DFT results

[transition-state theory on r²SCAN+rVV10 (no better than guessing on published processes)] bare Mo(110) vs. a-SiO2 (4.1 OH/nm²), initial uptake of tricarbonyl(cycloheptatriene)molybdenum after the inhibitor ethanol (100 Pa; a layer with a one-molecule gap in each cell wherever it stays), precursor gas at 10 Pa (remark: this method missed its lab check on sticking probabilities; first steps on ideal surfaces, not a film's selectivity; one patch of a glass that a learned potential made; the limits are for a further step that takes 1 s or no time; the slab has a lower form; this approach missed its lab check on selectivity; uptake on Mo(110) is rough; uptake on SiO2 may be too low): lower bound on the base-10 logarithm of the uptake rate on Mo(110) relative to SiO2 at 250 °C = -6.8, lower bound on the base-10 logarithm of the uptake rate on Mo(110) relative to SiO2 at 350 °C = -6.1, log10(uptake rate on Mo(110) / uptake rate on SiO2) at 250 °C, upper limit = -4.1, log10(uptake rate on Mo(110) / uptake rate on SiO2) at 350 °C, upper limit = -1.8